Computed values

| Compound | Case | Method | Remark | Result |
|---|---|---|---|---|
| Br⁺ fragment ion production via e⁻ + SnH3Br → SnH3 + Br⁺ + 2e⁻ in the gas phase | - | CCSD(T)//ωB97X-D3(BJ) | not checked against measurements | thermochemical threshold energy at 0 K 15.05 eV |
| bare RuAl(110) | Si atom (in ClSi; bonded to Cl, and to 2 Ru and Al of the surface) of reacted SiCl2 (split into ClSi (on Al and Ru) and Cl (on Al and Ru)), coverage 1.00 per nm² | RPBE ΔSCF on r2SCAN+rVV10 geometries | its lab check passed, but had no case like this; other products may be lower | core-level Si 2p3/2 binding energy (from the Fermi level, calibrated to one measured line) 99.67 eV |
| the gas-phase dissociative ionization e⁻ + WI3 → WI2 + I⁺ + 2 e⁻ | - | PBE0-D3(BJ)//ωB97X-D3(BJ) | not checked against measurements; includes a large, rough spin-orbit shift | thermochemical threshold energy at 0 K 13.46 eV |
| surface reaction H2O_ads → OH_ads + H_ads on Ru(10-15) with 13.3 × 10¹⁴ cm⁻² of preadsorbed O | 1.35 nm² cell | harmonic transition-state theory on optB88-vdW//rev-vdW-DF2 | the same calculation in rev-vdW-DF2 missed its lab check on clean surfaces' barriers; the layer rearranges into a higher form than its reference, and a lower one may exist; the barrier may be too high, as the path starts above the reactants' lowest state; the search may have missed a lower arrangement of the layer | log10 of the forward rate constant in s⁻¹ (200 °C) -5.2; log10 of the forward rate constant in s⁻¹ (300 °C) -2.0; log10 of the forward rate constant in s⁻¹ (400 °C) 0.2; log10 of the backward rate constant in s⁻¹ (300 °C, per site at unit coverages) 6.9 |
| RuO4/Si(100)-(2×1)-H (one H bonded to each dimer atom) | coverage 0.85 per nm², reacted: split into RuO2 (on Si) and 2 × O (on Si), 2 Ru-O bonds opened | rev-vdW-DF2//r2SCAN+rVV10 | not checked against measurements; other products may be lower | reactive adsorption energy from the gas (negative if exothermic) -6.11 eV |
| amorphous In-Ga-Zn oxide (In:Ga:Zn = 2:2:1) | O atom (bonded to 1 In and 2 Ga at 1.85 to 2.18 Å), defect-free, quenched sample 3 | r2SCAN with semicore states | such values missed their lab check; a learned potential made the glass | quadrupole coupling C_Q of ¹⁷O 4.29 MHz |
| the gas-phase reaction [In(vinyl)Cl2]2 → 2 In(vinyl)Cl2 | - | r2SCAN-D4//PBE0-D3(BJ) | not checked against measurements | dissociation enthalpy at 298 K 125.9 kJ/mol |
| O_i in a-In-Zn-O (In:Zn = 2:1) | at a site where it rests at charge 0 as a peroxide ion, with O bonded to Zn at 2.02 Å, In at 2.31 Å, and O bonded to In at 2.12 Å, Zn at 2.15 Å, Zn at 2.16 Å | hybrid DFT (HSE06) | a learned potential made the glass; not checked against measurements, and a related check on crystals missed; a single hole may be bound too weakly; one site in one model; a lower form of another sort isn't counted | transition level below conduction band (0/-1) -0.05 eV; transition level below conduction band (-1/-2) 1.02 eV; transition level above valence band (0/-1) 1.89 eV; transition level above valence band (-1/-2) 0.82 eV |
| Nb on Mo's site beside an adatom of H in free-standing monolayer 2H-MoSe2 | - | hybrid DFT (HSE06) | the same atoms are lower as another defect; not checked against measurements | formation energy when neutral (from bcc Nb, H2 gas and bcc Mo) -0.11 eV |
| α-germanium | substitutional Re, net spin 1 μB at charge 0 and 0 μB at charge -1 | HISS + one-dimensional multiphonon theory with HSE06 coupling | other routes probably dominate; such values missed their lab check badly, and real capture can be far faster | direct multiphonon capture cross-section at 300 K (hole capture at charge -1) 1.8e-22 cm² |
| gas-phase reaction Si2Cl6 + HF → SiFCl3 + SiHCl3 | - | transition-state theory on PBE0-D3(BJ) | not checked against measurements; the barrier from the reactants' complex may be much higher | log10 of the rate per molecule in s⁻¹ under 100 Pa of the co-reactant (200 °C) -15.6; log10 of the rate per molecule in s⁻¹ under 100 Pa of the co-reactant (300 °C) -12.3; log10 of the rate per molecule in s⁻¹ under 100 Pa of the co-reactant (400 °C) -10.0 |
| elementary step *O2 → 2 *O on Rh(111) in the presence of 1.9 adsorbed EtCp per nm² | 1.57 nm² cell | RPBE//rev-vdW-DF2 | any barrier to entering the layer is left out | energy of the transition state relative to the gas-phase reactant -0.94 eV |